Computed values

1. ferroelectric orthorhombic HfO2, Zr_Hf, charge -1, spin 1/2, about C1 symmetry, nucleus: Hf with 7 O at 2.07 to 2.34 Å, 3.27 Å from the atom with the most spin: PBEsol on HSE06 geometries (remark: the electron may be partly the host's own) atomic spin population (Voronoi partitioning) 0.106 electrons
2. 4H-SiC [P63mc], C on Si's site next to Mg on Si's site, 4H polytype, charge 0, spin 1, on the hexagonal site of Si and the quasi-cubic site of Si, about C1 symmetry, nucleus: Si with 4 C at 1.85 to 1.88 Å, 1.85 Å from the atom with the most spin: r2SCAN on HSE06 geometries (remark: the ground state is unsure) atomic spin population (Voronoi partitioning) 0.010 electrons
3. monoclinic ZrO2 [P2_1/c], Tc_Zr, charge -3, spin 1, about C1 symmetry, nucleus: Tc with 4 O at 1.98 to 2.13 Å and 2 Zr at 2.71 to 2.75 Å, part of the defect and with the most spin: HSE06 (remark: this charge is never the stable one; the ground state is unsure) atomic spin population (Voronoi partitioning) 1.869 electrons, s-projected spin magnetization within the atom's PAW sphere 0.010 electrons, p contribution to the site's PAW-sphere spin magnetisation 0.003 electrons, d contribution to the site's PAW-sphere spin magnetisation 1.686 electrons
4. cassiterite (SnO2), Au_Sn, charge 0, spin 1/2, about C2h symmetry, nucleus: Sn with 6 O at 2.01 to 2.07 Å, 3.22 Å from the atom with the most spin, mean of 2 alike: PBEsol on HSE06 geometries atomic spin population (Voronoi partitioning) 0.003 electrons